Computed values

tetragonal (P42/nmc) HfO2 with Si on 12.5% of the cation sites, with the dopants filling adjacent cation planes in turn, normal to the polar phase's c axis, stress-free, Hf28Si4O64 cell by LDA (remark: the same calculation in r2SCAN+rVV10 missed its lab check; the tetragonal cell is distorted, and is tetragonal only on average; the atoms moved further after the cell was relaxed, which leaves some stress) -> mean static permittivity (at fixed strain) 30.9, lowest principal static permittivity (at fixed strain) 18.6, middle principal static permittivity (at fixed strain) 33.5, highest principal static permittivity (at fixed strain) 40.8